DFT results

wolfram [Im-3m, no. 229], S–vacancy complex, S next to 9 W | DFT (r2SCAN) | shortest S-W distance: 2.49 Å | distance of S from the nearest ideal W site (a vacated one): 0.48 Å